Simulation summary

| crystal | space group | system | method | remark | result |
|---|---|---|---|---|---|
| a-SiO2 (normal density, bond-switching model) | - | one Kr atom | transition-state theory on rev-vdW-DF2 on r²SCAN+rVV10 geometries | the same calculation in r2SCAN+rVV10 missed its lab check on average over such films; the glass is a bond-switching model; uncertain by an order of magnitude or more; this model of silica is too open, and so too permeable | median log10 gas permeability over 5 cells (mol·m⁻¹·s⁻¹·Pa⁻¹, dilute limit, 25 °C) -41.4; median log10 gas permeability over 5 cells (mol·m⁻¹·s⁻¹·Pa⁻¹, dilute limit, 200 °C) -31.4; median log10 gas permeability over 5 cells (mol·m⁻¹·s⁻¹·Pa⁻¹, dilute limit, 400 °C) -26.4; median log10 gas permeability over 5 cells (mol·m⁻¹·s⁻¹·Pa⁻¹, dilute limit, 900 °C) -21.3 |
| O vacancy near the interface between amorphous HfO2 and monolayer WSe2, HfO2 on top | - | 2.0 Å into the amorphous HfO2 from interface 1, total charge 0, reaction: the O vacancy + H2 → 2 H on its cations | r²SCAN+rVV10 | one path at one site in one model; the start was held apart, and is no minimum; the H2 is bound to the site; not checked against measurements | reaction energy (negative = exothermic) -1.71 eV |
| the aqueous cleavage of the Si-O bond of SiF3-OSi(OH)3 (a cluster model of SiO2) by H2PO4⁻ | - | 3 further explicit waters, etchant at 1 mol/L, associative path | ωB97M-V/C-PCM//B3LYP-D4 | this method missed its lab check; in ωB97M-V/SMD it lies below a neighboring minimum, so is no barrier from that side | Gibbs free energy of TS3 (H transfer) relative to the separated reactants at 25 °C -18.7 kJ/mol |
| bare (-111) surface of monoclinic HfO2 | - | etch step HF(g) → F (on 1 Hf) + H (on 1 O) (HF splitting its H-F bond, starting over Hf and O), 1.31 nm² slab cell | r²SCAN+rVV10 | - | zero-point vibrational energy correction to the adsorption energy before reaction 0.08 eV; reaction ZPE change, ΔZPE_rxn (product minus separated reactants) 0.11 eV |
| Na–Mn pair (neutral atoms, isolated) | - | lowest electronic state found, positive when Mn carries the partial positive charge | scalar-relativistic r²SCAN | - | μ(R = 1.6 Å) -2.46 D; μ(R = 1.8 Å) -2.35 D; μ(R = 2 Å) -2.44 D; μ(R = 2.2 Å) -2.59 D; μ(R = 2.4 Å) -2.76 D; μ(R = 2.6 Å) -1.23 D |
| reaction SiI2(a) → SiI(a) + I(a) on δ-Ni2Si(100), Ni termination, b < a < c axis convention | - | - | RPBE//rev-vdW-DF2 | not checked against measurements; a bond is so stretched that an adsorbate may be little more than its pieces | reaction energy at infinite separation of the adsorbed species -0.43 eV |
| amorphous Si3N4 with 4.3 NH2 and 4.3 NH per nm² | - | bis(ethylcyclopentadienyl)ruthenium adsorbed on a full inhibitor layer of hexafluoroacetylacetone (enol) (bound by Hhfac + NH2* → C5HO2F6* + NH3; 1.7 per nm²), less one molecule per cell,, 1.16 nm² cell | transition-state theory on HSE06-D3(BJ)//r²SCAN+rVV10 | not checked against measurements; one patch of a glass that a learned potential made; the slab has a lower form; with estimated vibrations | Ea(molecular desorption, 250 °C) in the Arrhenius rate law 1.16 eV; log10 of the rate constant for non-dissociative desorption in s⁻¹ at 150 °C 4.4; log10 of the rate constant for non-dissociative desorption in s⁻¹ at 250 °C 7.1; log10 of the rate constant for non-dissociative desorption in s⁻¹ at 350 °C 8.9 |
| hexagonal ZrIrSn | P-62c | after r2SCAN structural relaxation | r²SCAN + Boltzmann transport with a constant mean free path | this method missed its lab check; so anisotropic that a polycrystal's value can lie far from the mean | low-field ordinary Hall constant at 295 K for a field applied along the a direction (positive if hole-like) -9.94 ×10⁻¹⁰ m³/C; ordinary Hall coefficient R0 in the low-field limit (T = 295 K, H ∥ c, negative for electrons) -18.1 ×10⁻¹⁰ m³/C; orientationally averaged weak-field ordinary Hall coefficient at 295 K -12.7 ×10⁻¹⁰ m³/C |